First-principles data

orthorhombic Hf2FeB2 in Cmmm, no. 65 | r2SCAN | free-carrier plasma frequency: 4.04 eV | rms band velocity at the Fermi level: 4.31 ×10⁵ m/s | figure of merit ρ_0λ: 13.9 ×10⁻¹⁶ Ω m² | minimum plasma energy ħω_p: 2.63 eV | maximum plasma frequency: 4.70 eV | ρ × λ (best axis): 10.2 ×10⁻¹⁶ Ω m²
U2Co3Ge in P63/mmc | r2SCAN | free-carrier plasma frequency: 2.78 eV | rms band velocity at the Fermi level: 2.18 ×10⁵ m/s | figure of merit ρ_0λ: 16.6 ×10⁻¹⁶ Ω m² | minimum plasma energy ħω_p: 2.04 eV | maximum plasma frequency: 3.85 eV | ρ × λ (best axis): 10.6 ×10⁻¹⁶ Ω m²
hexagonal SrAgZn in P-6m2, no. 187 | r2SCAN | free-carrier plasma frequency: 5.58 eV | rms band velocity at the Fermi level: 7.30 ×10⁵ m/s | figure of merit ρ_0λ: 13.3 ×10⁻¹⁶ Ω m² | minimum plasma energy ħω_p: 4.54 eV | maximum plasma frequency: 6.03 eV | ρ × λ (best axis): 12.0 ×10⁻¹⁶ Ω m²
tetragonal GdAu2Si2 in I4/mmm, no. 139 | r2SCAN | free-carrier plasma frequency: 4.40 eV | rms band velocity at the Fermi level: 7.53 ×10⁵ m/s | figure of merit ρ_0λ: 20.4 ×10⁻¹⁶ Ω m² | minimum plasma energy ħω_p: 4.16 eV | maximum plasma frequency: 4.51 eV | ρ × λ (best axis): 20.1 ×10⁻¹⁶ Ω m²